First-principles data

| crystal | symmetry | system | functional | result |
|---|---|---|---|---|
| InGaS2 | - | sheet | DFT-PBE | lattice parameter a 3.766 Å; average nearest-neighbour interatomic distance 2.460 Å; out-of-plane distance between the outermost atoms 4.945 Å |
| tetragonal Ti<sub>2</sub>TaNbRu<sub>4</sub> | P4/mmm, tetragonal | (001) biaxial strain, ε = +0.8% | DFT-PBEsol | lattice parameter a 3.085 Å; c 12.50 Å; volumetric mass density 10.80 g cm⁻³; average nearest-neighbour interatomic distance 2.658 Å; shortest Ti–neighbor distance in the first coordination shell 2.621 Å; longest center-to-vertex distance in the Ti coordination polyhedron 2.667 Å |